Computed values

ωB97X-D3(BJ) gives gaseous SiF(OMe)2⁻ (singlet, anion of: fluorodimethoxosilicon) a r(Si-F) of 1.702 Å, a minimum center–ligand bond length r(Si–O) of 1.713 Å, a longest center-to-ligand Si–O distance of 1.743 Å, a smallest F–Si–O valence angle of 97 °, a θ$_{max}$(F–Si–O) of 99 ° and an angle between two Si–O bonds of 97 °. ωB97X-D3(BJ) gives the MoOF$_{4}$···Si(OCH$_{3}$)(OSiH$_{3}$)$_{3}$ reactant complex on the gas-phase pathway to MoO(CH$_{3}$O)F$_{3}$ + SiF(OSiH$_{3}$)$_{3}$ (singlet; second reactant: a molecular model of a methoxy group; surface modeled: silica) a Si-F bond distance (bond that forms during the reaction) of 3.00 Å and a MBO(Si–F) for the bond formed during the reaction of 0.00. ωB97X-D3(BJ) predicts that the saddle point for gas-phase formation of SiCl$_{2}$FSiF$_{3}$ from SiF$_{4}$ and SiCl$_{2}$ by insertion (singlet reaction channel) has a d(Si–F) of the breaking bond of 1.77 Å, a breaking-bond Si-F MBO of 0.67, a length of the forming Si–Si bond of 2.40 Å, a Mayer bond order (MBO) of the Si–Si bond being formed of 0.70, a r_Si–F (forming bond) of 1.95 Å and a Mayer bond index for the forming Si-F bond of 0.46. PBE0-D3(BJ) gives gaseous SiF3I a central-atom-to-ligand Si-F distance of 1.570 Å, a central-atom-to-ligand Si-I distance of 2.384 Å, an intrinsic atomic orbital charge on the central Si of 1.75 e and a net Bader charge on the Si center of 3.12 e. ωB97X-D3(BJ) gives the gas-phase RuF5···Si2H6 adduct formed prior to ligand exchange to RuHF4 and SiH3SiH2F (quartet PES) a Si-F bond distance (bond that forms during the reaction) of 2.85 Å and a MBO(Si–F) for the bond formed during the reaction of 0.03. B3LYP-D4/C-PCM gives the second transition state in the aqueous cleavage of the Si-F bond of Si(SiH3)3-F (a cluster model of silicon after a halogen's etch) by OH⁻ (1 further explicit water, etchant at 1 mol/L, associative path; at this point: Si-F breaks) a length of the Si–F bond to the leaving group of 2.132 Å and an absolute value of the imaginary frequency of 106 1/cm. ωB97X-D3(BJ) gives SiF$_{4}$ + SiH$_{2}$ → SiH$_{2}$FSiF$_{3}$ (insertion, gas phase) an interatomic distance of the former Si–F bond in the product of 3.22 Å, a Mayer's bond order for the ruptured silicon-fluorine bond in the reaction product of 0.00, a Si-Si distance (new bond in the product) of 2.33 Å, a Si-Si Mayer bond order (new bond in the product) of 0.92, a length of the newly formed Si–F bond in the product of 1.61 Å and a Mayer bond order of the product's new silicon–fluorine bond of 1.08. ωB97X-D3(BJ) predicts that the transition state for the gas-phase silylation reaction TaF$_{5}$ + Si$_{2}$H$_{6}$ → Ta(SiH$_{3}$)F$_{4}$ + SiH$_{3}$F (singlet reaction channel) has a r_Si–F (forming bond) of 1.72 Å and a Mayer bond index for the forming Si-F bond of 0.72.